Q: What does r2SCAN meta-GGA give for Ag solute at the (112̄1)[11̄00] symmetrical tilt grain boundary in hcp Ru (0.84 nm² per solute atom) (remark: this method missed its lab check)?
A: The segregation energy from a substitutional site in bulk Ru (negative if bound) (most stable site) is -0.49 eV.

Task: estimate the B2GP-PLYP-D3(BJ)//ωB97X-D3(BJ) result for the gas-phase dissociative electron attachment e⁻ + InCl2(SMe) → InCl2 + SMe⁻ (remark: not checked against measurements).
Answer: thermochemical threshold energy at 0 K 1.05 eV

Q: What does PW6B95-D3(BJ)//ωB97X-D3(BJ) give for the gas-phase silylation Rh(cod)Cp + SiH4 → Rh(SiH3)(cod) + CpH (cod: 1,5-cyclooctadiene) (remark: not checked against measurements; one step's saddle wasn't found in DFT)?
A: The transition-state enthalpy at 298 K (relative to the separated reactants, singlet path, step 2 of 2) is 134.7 kJ/mol.

Task: estimate the r2SCAN meta-GGA result for K on Ti's site in amorphous Ti42C17N41 (mean over sites) (remark: not checked against measurements; a learned potential made the glass; only 1 site gave a value; sites were chosen for an easy hop of the host's atom).
Answer: barrier to hop into a neighbouring Ti vacancy 1.73 eV

Task: estimate the PBE0-D3(BJ) result for the gas-phase reaction Si(nBu)F3 → SiHF3 + C4H8 (C4H8: 1-butene) (remark: not checked against measurements).
Answer: reaction enthalpy at 298 K 147.6 kJ/mol and reaction entropy at 298 K and 1 bar 162 J/(mol K)

Q: What does HSE06 on r²SCAN geometries give for an O atom (bonded to 4 Zn; 2.34 Å from the defect) at an O vacancy (charge 0; the missing O was bonded to 4 Zn; nearest metals Zn at 1.5 Å, Zn at 1.6 Å, Zn at 2.3 Å, Zn at 2.4 Å and Zn at 3.6 Å) in amorphous oxide of Ga and Zn in the atomic ratio 1:5 (remark: such values missed their lab check; a learned potential made the glass)?
A: The quadrupole coupling C_Q of ¹⁷O is -2.23 MHz.

Q: What does ωB97M-V//r²SCAN+rVV10 give for C6H6 adsorbed on amorphous HfO₂ with 6.7 OH/nm² (1.19 nm² of surface per supercell) (remark: not checked against measurements; one patch of a glass that a learned potential made)?
A: The molecular adsorption energy (negative if bound) is -0.77 eV.

Q: What does r2SCAN meta-GGA give for an In atom (bonded to 6 O; 2.97 Å from the defect) at interstitial H (charge +1; as a hydroxyl; nearest metals Zn at 2.5 Å, In at 2.6 Å, Ga at 3.0 Å, In at 3.0 Å and In at 3.2 Å) in amorphous InGaZnO₄ (remark: such values missed their lab check, which had only other elements; a learned potential made the glass; includes a lasting rearrangement of the glass)?
A: The quadrupole coupling C_Q of ¹¹⁵In is -161 MHz and the field-gradient asymmetry η is 0.70.

Q: What does r²SCAN + T-matrix and Boltzmann transport give for Y on Ge's site in diamond-cubic Ge [Fd-3m] (charge -1, Y relaxed off the site, no free-carrier scattering) (remark: this method missed its lab check on dopants that give free carriers; rough, as an atom is too loosely held to be harmonic)?
A: The threshold defect concentration (lowering the lattice thermal conductivity at 300 K by 10%) is 2.1e+18 cm⁻³ and the threshold defect concentration (lowering the lattice thermal conductivity at 300 K by 50%) is 4e+19 cm⁻³.

Task: estimate the HSE06 (relaxed in HSE06) result for interstitial Cl in amorphous In-Zn oxide (In:Zn = 1:1) (at a site where it rests at charge -1 as a chloride ion, with Cl bonded to Zn at 2.56 Å, In at 2.62 Å, In at 2.80 Å, Fermi level at the conduction band minimum, against ½Cl2) (remark: a learned potential made the glass; not checked against measurements; one site in one model; includes a lasting rearrangement of the glass).
Answer: formation energy (charge -1) -0.20 eV

Q: What does PBE0-D3(BJ)//ωB97X-D3(BJ) give for the fragmentation of an isolated Sc(SH)₃ molecule into Sc(SH)₂⁻ and SH upon electron attachment (remark: not checked against measurements)?
A: The thermochemical threshold energy at 0 K is 2.62 eV.

Task: estimate the transition-state theory on ωB97M-V//r²SCAN+rVV10 result for (cyclopentadienyl)tris(dimethylamido)hafnium adsorbed on a full inhibitor layer of methanesulfonic acid (bound by MeSO3H + OH* → CH3SO3* + H2O; 3.4 per nm²) on amorphous SiO2 with 4.1 OH per nm² (1.45 nm² cell, gas at 10 Pa) (remark: not checked against measurements; one patch of a glass that a learned potential made; the slab has a lower form; with estimated vibrations).
Answer: log10 of the equilibrium fractional coverage by the intact molecule, ignoring reactions (250 °C) -8.0

Task: estimate the RPBE//rev-vdW-DF2 result for atomic Cl on Cu(111) (remark: the same calculation in rev-vdW-DF2 missed its lab check on binding energies).
Answer: harmonic free energy of adsorption at 10 Pa (200 °C) -1.84 eV, harmonic free energy of adsorption at 10 Pa (300 °C) -1.63 eV and harmonic free energy of adsorption at 10 Pa (400 °C) -1.43 eV

Task: estimate the CCSD(T)//PBE0-D3(BJ) result for the gas-phase reaction AsH2(OtBu) → AsH2(OH) + Me2C=CH2 (remark: not checked against measurements).
Answer: activation enthalpy at 298 K (one step) 238.2 kJ/mol

Task: estimate the unimolecular rate theory on r²SCAN-D4//PBE0-D3(BJ) result for gaseous Al(MeCp)Cl2 (N₂ bath gas at 100 Pa, reactant at 10 Pa) (remark: the same calculation in ωB97M-V missed its lab check on main-group rates).
Answer: log10 of an upper bound on the total one-step unimolecular decomposition rate in s⁻¹ (100 °C) -14.3, log10 of an upper bound on the total one-step unimolecular decomposition rate in s⁻¹ (200 °C) -8.5, log10 of an upper bound on the total one-step unimolecular decomposition rate in s⁻¹ (300 °C) -4.7, log10 of an upper bound on the total one-step unimolecular decomposition rate in s⁻¹ (400 °C) -2.1 and temperature at which an upper bound on the total one-step unimolecular decomposition rate reaches 0.01 s⁻¹ 405 °C

Task: estimate the HSE06-D3(BJ) on r²SCAN+rVV10 geometries result for one F atom on free-standing monolayer 1H-MoS2 with O in place of one S of the upper face (where it lands from above).
Answer: net spin moment 1 μB and calculated gap between the filled and empty levels at Γ (in a periodic sheet of 81 atoms) 1.42 eV

Q: What does r2SCAN meta-GGA give for cation-deficient rocksalt GaN with 18.8% Si and 6.25% compensating vacancies on the cation sublattice (fully relaxed Ga₃₆Si₉N₄₈ supercell, one special quasi-random structure) (remark: not checked against measurements)?
A: The lattice constant a is 4.172 Å.

Q: What does LAK on r²SCAN geometries give for a Ga atom (bonded to 5 O; 3.72 Å from the defect) at an O vacancy holding two H (charge 0; as two H on metals; the missing O was bonded to 3 Ga; nearest metals Ga at 1.6 Å, Ga at 2.0 Å, Ga at 2.1 Å, Ga at 3.5 Å and Ga at 3.5 Å) in amorphous oxide of Ga and Zn in the atomic ratio 5:1 (remark: such values missed their lab check; a learned potential made the glass)?
A: The quadrupole coupling C_Q of ⁷¹Ga is 11.8 MHz.

Task: estimate the r2SCAN meta-GGA result for tetragonal Cu₆TlS₄ [I4/mmm] (geometry optimized at the r²SCAN level).
Answer: product ρλ of resistivity and mean free path (constant mean free path, along a) 26.4 ×10⁻¹⁶ Ω m², product ρλ of resistivity and mean free path (constant mean free path, along c) 137 ×10⁻¹⁶ Ω m² and product ρλ of resistivity and mean free path (constant mean free path, from the conductivity's mean over directions) 36.1 ×10⁻¹⁶ Ω m²

Task: estimate the r²SCAN+rVV10 result for the reaction [C4H9S]* + MoCl5 → Cl* + [C4H9S]MoCl4 at a full inhibitor layer of butanethiol (bound by BuSH + OH* → C4H9S* + H2O; 5.7 per nm²), less one molecule per cell, on native cobalt oxide, modelled as wurtzite CoO(0001) with 5.7 bridging OH/nm² (1.40 nm² of surface per supercell) (remark: not checked against measurements; in the adsorbed product the ligand only bridges to the surface; other bonds change too).
Answer: reaction energy (from the separated reactants to the adsorbed products) -1.37 eV

Q: What does rev-vdW-DF2 give for trifluoroacetylacetone (enol) adsorbed on bare Co(0001) (molecular adsorption, coverage 1.19 nm⁻²)?
A: The shortest bond from adsorbate C to surface Co is 1.96 Å.

Q: What does B3LYP-D4/C-PCM give for the intermediate in the aqueous cleavage of the Si-O bond of Si(CH3)2(CH2OC(O)(C(CH3)(=CH2)))-OCH2CH3 by acid hydrolysis with H3O⁺ (3 further explicit waters, etchant at 1 mol/L, associative path; at this point: adduct)?
A: The Si-O distance (bond to the leaving group) is 1.892 Å.

Q: What does BEEF-vdW on rescaled rev-vdW-DF2 geometries give for N penetration into Rh(111) (initial state: most stable subsurface site down to 2.15 Å, final state: most stable site 2.15–4.3 Å deep, moving atom: the most weakly adsorbed of 6 N per cell (10.6 nm⁻²), others remain adsorbed) (remark: not checked against measurements)?
A: The overall barrier (without zero-point energy) is 1.31 eV.

Task: estimate the LAK on r²SCAN geometries result for an O atom (bonded to 3 In and 1 Ga; 2.76 Å from the defect) at an O vacancy (charge 0; the missing O was bonded to 3 In and 1 Ga; nearest metals Ga at 1.6 Å, In at 1.9 Å, In at 2.4 Å, In at 2.5 Å and In at 3.7 Å) in amorphous oxide of In and Ga in the atomic ratio 3:1 (remark: such values missed their lab check; a learned potential made the glass; the sign means little, as η is near 1).
Answer: quadrupole coupling C_Q of ¹⁷O -2.46 MHz

Q: What does HSE06 (partly with r²SCAN force constants) + T-matrix and Boltzmann transport give for N on P's site in zinc-blende AlP [F-43m] (neutral) (remark: the same calculation in r2SCAN missed its lab check)?
A: The threshold defect concentration (lowering the lattice thermal conductivity at 300 K by 10%) is 1.8e+19 cm⁻³ and the threshold defect concentration (lowering the lattice thermal conductivity at 300 K by 50%) is 3.3e+20 cm⁻³.

Task: estimate the DFT (PBEsol) result for an isolated Pt adatom on Pt(111) with 0.25 ML O (remark: not checked against measurements; the adatom is metastable, as it's lower once it enters or rearranges the surface; the added element's arrangement is assumed).
Answer: hopping diffusion barrier in the easiest direction 0.719 eV

Q: What does HSE06 hybrid DFT give for a substitutional fluorine impurity (F_O) in amorphous In-Ga-Zn-O of composition In:Ga:Zn = 1:1:4 (at an O site with original bond lengths of 1.85 and 1.85 Å (Ga–O) and 1.92 Å (Zn–O), EF at the CBM, relative to ½F₂ and ½O₂) (remark: a learned potential made the glass; not checked against measurements; one site in one model)?
A: The formation energy (charge +1) is -0.31 eV.

Task: estimate the r²SCAN+rVV10 result for wurtzite GaN doped with 25% Er on the cation sites (stress-free, one Ga₃₆Er₁₂N₄₈ SQS, homogeneous ferroelectric reversal along the path through the layered-hexagonal nonpolar reference) (remark: this method missed its lab check; real films switch at far lower fields).
Answer: intrinsic coercive field from the path's steepest slope (forward) 28.2 MV/cm and intrinsic coercive field from the path's steepest slope (backward) 26.6 MV/cm

Task: estimate the DFT (PBEsol) result for the band of the O-H stretch of weakly hydrogen-bonded OH bonded to Ga (5 modes per cell) on OH/H₂O-terminated GaN(0001) (3:1 ratio, all surface Ga atoms capped) (computational cell 1.0 nm² in area) (remark: the slab has an unscreened polarization field).
Answer: mean length of the stretching bonds 0.985 Å

Q: What does r²SCAN ΔSCF on r²SCAN+rVV10 geometries give for a C atom (bonded to 2 C and N) of intact adsorbed aniline on hydroxylated (1̄11) face of monoclinic-phase ZrO₂ bearing 4.5 bridging OH groups per square nanometer (adsorbed at an areal density of 0.75/nm²) (remark: not checked against measurements; a bond of the surface opens)?
A: The core-level C 1s binding-energy shift (relative to C bonded to N and 2 C in gaseous aniline) is -0.75 eV, the initial-state part of the C 1s shift (relative to C bonded to N and 2 C in gaseous aniline) is 0.56 eV and the final-state (screening) part of the C 1s shift (relative to C bonded to N and 2 C in gaseous aniline) is -1.31 eV.

Task: estimate the PBE0-D3(BJ)//ωB97X-D3(BJ) result for dissociative ionization of gaseous HfCl₂(NH₃) into HfCl(NH₃) + Cl⁺ + 2 e⁻ by electron impact (remark: not checked against measurements).
Answer: thermochemical threshold energy at 0 K 17.96 eV

Q: What does r²SCAN+rVV10//rev-vdW-DF2 give for CH₃CCH(ads) → CH₂CCH(ads) + H(ads) on the Mo(110) surface (remark: not checked against measurements)?
A: The reaction energy (each species adsorbed separately) is 0.10 eV.